{"compound": "scheelite LaNbO4", "system": "gap: HSE06", "method": "the Bethe-Salpeter equation (on r²SCAN's bands, from HSE06's gap)", "energy of the lowest optically active exciton (with Eg from HSE06) [eV]": 4.83}
{"compound": "LiTe", "space_group": "Cmcm", "method": "r²SCAN+rVV10", "mean atomic volume [Å³ per atom]": 26.2}
{"compound": "Heusler Cu2MnIn", "experiment": "density 8.24 g/cm³ (Heusler)", "method": "DFT (r2SCAN)", "crystal density [g/cm³]": 8.39, "cohesive energy (E_coh) [eV per atom]": 3.41, "N(EF) [per eV per atom]": 0.34}
{"compound": "Y(CO3)F", "space_group": "P-6m2", "method": "DFT (r2SCAN)", "calculated Eg [eV]": 5.98}